DFT results

| crystal | symmetry | case | method | result |
|---|---|---|---|---|
| W$_3$Hf$_2$Si$_{10}$ | C2/m | constrained to the W$_3$Mo$_2$Si$_{10}$ lattice | DFT-PBEsol | density of states N(E) averaged over approximately E$_F$ ± 0.4 eV 0.258 states/eV per atom |
| MgMn$_2$S$_4$ | Fd-3m | uniaxially strained by -4.5% along [110] | DFT (LDA) | density of states N(E) averaged over approximately E$_F$ ± 0.4 eV 0.653 states/eV per atom; degree of spin polarisation around E$_F$ -86.77 %; largest atomic spin magnetic moment 1.947 μ_B; strain-induced change in total energy 8.849 meV per atom; uniaxial stress (tension positive) -3.732 GPa |
| ordered CoGe$_{0.5}$Si$_{0.5}$ | P2$_1$ | uniaxially strained by -0.5% along [001] | revPBE | density of states N(E) averaged over approximately E$_F$ ± 0.4 eV 0.439 states/eV per atom |
| Sc$_8$P$_3$I$_3$ | C2/m | uniaxially strained by -1.5% along [001] | vdW-DF2 | density of states N(E) averaged over approximately E$_F$ ± 0.4 eV 0.828 states/eV per atom |